low-density amorphous structure of InGaZnO₄ at 5.53 grams per cubic centimetre, In atom (bonded to 6 O; 3.80 Å from the defect) at an O vacancy holding one H (charge -1; as H on metal; the missing O was bonded to 3 In and 1 Ga; nearest metals Ga at 1.9 Å, In at 2.6 Å, In at 2.7 Å, In at 3.1 Å and Ga at 3.2 Å)
functional: r²SCAN
remark: such values missed their lab check, which had only other elements; a learned potential made the glass; metals trap two of the electrons, and in HSE06 such forms are almost never as stable as charge +1; includes a lasting rearrangement of the glass
¹¹⁵In nuclear quadrupole coupling constant (C_Q): 185 MHz
electric field gradient asymmetry parameter: 0.30